C5 Ge2 Si7 (Imm2), tin at the germanium position (SnGe), 1 out of 4 by r²SCAN+SOC (remark: doubtful: it includes the strain energy of another functional's geometry) -> substitution energy 0.95 eV
wurtzstannite Cu2ZnGeS4, boron at the germanium position (BGe), 1 out of 4 by HSE (remark: doubtful: it includes the strain energy of another functional's geometry) -> substitution energy 0.96 eV
Mo7 Nb9 (Pm-3m), zirconium at the niobium position (ZrNb) (next to 8 Nb), 1 out of 18 by PET-MAD-S 1.6 (machine-learned potential) -> substitution energy 0.12 eV
O3 Sr2 Zn1 (C2/c), aluminum at the zinc position (AlZn), 1 out of 4 by MACE-MPA-0 (machine-learned potential) -> substitution energy -3.22 eV
C5 Nb4 W2 (C2), selenium at the carbon position (SeC) (site 4 of 5), 1 out of 15 by r²SCAN+rVV10+SOC (remark: doubtful: it includes the strain energy of another functional's geometry) -> substitution energy 2.93 eV
Ca1 Mn2 O6 Sn1 (R3), gallium at the tin position (GaSn), 1 out of 4 by HSE (remark: doubtful: it includes the strain energy of another functional's geometry) -> substitution energy 0.75 eV
Ge1 Hf2 (I4/mcm), arsenic at the germanium position (AsGe), 1 out of 8 by r²SCAN+rVV10 (remark: doubtful: it includes the strain energy of another functional's geometry) -> substitution energy -0.62 eV
Ti5In6 (C2/m), Ta substituting for Ti (site 2 of 3), 1 in 15 by PET-OMat-S (machine-learned potential) -> substitution energy 1.11 eV
Sc2In3GaN6 (Cm), P substituting for N (site 6 of 6), 1 in 24 by GGA-PBEsol (remark: doubtful: the cell isn't fully relaxed) -> substitution energy 2.84 eV
Ni1 Pt1 Rh2 (P4/mmm), lithium at the nickel position (LiNi), 1 out of 8 by BEEF-vdW (remark: doubtful: it includes the strain energy of another functional's geometry) -> substitution energy -0.65 eV
Ca1 Fe1 Ge2 Ir1 (I-4m2), ruthenium at the iron position (RuFe), 1 out of 5 by SCAN+rVV10 (remark: doubtful: it includes the strain energy of another functional's geometry) -> substitution energy -0.97 eV
Al8 Co4 Sc1 (Immm), cadmium at the aluminum position (CdAl) (next to 5 Al, 4 Co and 1 Sc), 1 out of 16 by SOGGA (remark: doubtful: it includes the strain energy of another functional's geometry) -> substitution energy 1.17 eV
Ga3BAs4 (P1), Te substituting for B, 1 in 4 by HSE -> substitution energy 1.06 eV
Br3 In1 Tl1 (R3), mercury at the indium position (HgIn) (site 2 of 2), 1 out of 6 by r²SCAN -> substitution energy 1.69 eV
Sr2Au3Zn4Al (C222), Ga substituting for Au (5-fold site), 1 in 9 by r²SCAN (remark: doubtful: the cells may differ in a second way, such as a distortion that only some of them made, so their differences needn't come from the stated change) -> substitution energy 0.52 eV
La2 Ni2 P1 Sb1 (P-6m2), copper at the nickel position (CuNi) (next to 3 Sb), 1 out of 8 by r²SCAN -> substitution energy 0.21 eV
Mo4SSe2Te5 (Cm), Br substituting for Se (site 2 of 2), 1 in 4 by SevenNet-0 (machine-learned potential) (remark: doubtful: it includes the strain energy of another functional's geometry) -> substitution energy 0.46 eV
O5 Ru2 (C2/c), fluorine at the oxygen position (FO) (site 2 of 3), 1 out of 20 by GGA-PBEsol -> substitution energy -1.10 eV
As1 Ga1 S1 Zn1 (R3m), tin at the gallium position (SnGa), 1 out of 13 by LDA (remark: doubtful: it includes the strain energy of another functional's geometry) -> substitution energy 1.62 eV
C4 Hf3 N1 Zr2 (R-3m), oxygen at the nitrogen position (ON), 1 out of 4 by GGA-PBEsol -> substitution energy -1.76 eV
Sr2Cu4ZnSi3 (C222), Ge substituting for Si (4-fold site), 1 in 9 by HSE (remark: doubtful: it includes the strain energy of another functional's geometry) -> substitution energy -0.21 eV
Au1 Ni1 Pd2 (P4/mmm), mercury at the gold position (HgAu), 1 out of 8 by LDA (remark: doubtful: it includes the strain energy of another functional's geometry) -> substitution energy -0.22 eV
Cd1 Cs4 Pb2 Zn1 (C2/m), silver at the cadmium position (AgCd), 1 out of 4 by HSE -> substitution energy 0.63 eV
B2 RuAl (Pm-3m), copper at the aluminum position (CuAl), 1 out of 16 by MS-B86bl (remark: doubtful: it includes the strain energy of another functional's geometry) -> substitution energy 2.35 eV